Computed values

Calculations on orthorhombic Ni$_{3}$Co$_{3}$Fe$_{2}$ [#47] (+2.4% strain along the [100] axis, no transverse cell relaxation) with PET-OMat-S (machine-learned potential) yield an energy relative to the unstrained structure of 4.598 meV/atom and a uniaxial stress (+ tensile, − compressive) of 5.491 GPa.

Calculations on orthorhombic SiGe [#51] ((100) in-plane biaxial strain of +2.4%, no out-of-plane cell relaxation) with WC yield an energy relative to the unstrained structure of 14.81 meV/atom and a direction-averaged in-plane stress σ$_{ip}$ (positive for tension) of 4.308 GPa.